Simulation summary

Compound, Case, Method, Remark, Result
a 3-atom Bi cluster on monolayer 1T-PtSe2, lowest heaped or upright form, r2SCAN+rVV10, -, "d_min(Bi-Bi) in the cluster 2.84 Å; nearest-neighbor distance to a surface Se atom 2.71 Å; Q_Bader of the cluster 0.47 e; sum of the Hirshfeld spin moments of the cluster atoms 0.4 μB; E_adh (vs. isolated cluster at its as-adsorbed geometry, positive if bound) 1.19 eV"
bismuth cluster (n = 2) on a bare ZrN(100) substrate, energetically preferred flat adsorption geometry, r2SCAN+rVV10, -, "d_min(Bi-Bi) in the cluster 2.99 Å; nearest-neighbor distance to a surface Zr atom 3.08 Å; Q_Bader of the cluster -1.30 e; sum of the Hirshfeld spin moments of the cluster atoms 0.0 μB; E_adh (vs. isolated cluster at its as-adsorbed geometry, positive if bound) 3.77 eV"
bismuth cluster (n = 6) on a bare GaAs(110) substrate, energetically preferred flat adsorption geometry, r2SCAN+rVV10, -, "d_min(Bi-Bi) in the cluster 2.99 Å; nearest-neighbor distance to a surface Ga atom 2.71 Å; Q_Bader of the cluster 0.47 e; sum of the Hirshfeld spin moments of the cluster atoms 0.0 μB; E_adh (vs. isolated cluster at its as-adsorbed geometry, positive if bound) 7.12 eV"
a 5-atom Bi cluster on bare TiC(100), lowest heaped or upright form, r2SCAN+rVV10, -, "d_min(Bi-Bi) in the cluster 2.99 Å; nearest-neighbor distance to a surface C atom 2.27 Å; Q_Bader of the cluster 0.70 e; sum of the Hirshfeld spin moments of the cluster atoms 0.0 μB; E_adh (vs. isolated cluster at its as-adsorbed geometry, positive if bound) 6.22 eV"
a 2-atom Bi cluster on β-Si3N4(10-10) with 4.5 NH2 and 4.5 NH per nm², lowest flat-lying form, r2SCAN+rVV10, may include a change of the surface itself, "d_min(Bi-Bi) in the cluster 2.69 Å; nearest-neighbor distance to a surface N atom 2.60 Å; Q_Bader of the cluster -0.03 e; sum of the Hirshfeld spin moments of the cluster atoms 0.0 μB; E_adh (vs. isolated cluster at its as-adsorbed geometry, positive if bound) 0.78 eV"
bismuth cluster (n = 3) on a bare RuO2(110) substrate, energetically preferred flat adsorption geometry, PBEsol, the slab's magnetism may be an artefact, "d_min(Bi-Bi) in the cluster 3.10 Å; nearest-neighbor distance to a surface O atom 2.17 Å; Q_Bader of the cluster 2.15 e; sum of the Hirshfeld spin moments of the cluster atoms 0.0 μB; E_adh (vs. isolated cluster at its as-adsorbed geometry, positive if bound) 4.84 eV"
adsorbed Bi cluster of size n = 6 on Al(111), energetically preferred flat adsorption geometry, r2SCAN+rVV10, -, "d_min(Bi-Bi) in the cluster 3.10 Å; nearest-neighbor distance to a surface Al atom 2.80 Å; sum of the Hirshfeld spin moments of the cluster atoms 0.0 μB; E_adh (vs. isolated cluster at its as-adsorbed geometry, positive if bound) 9.58 eV"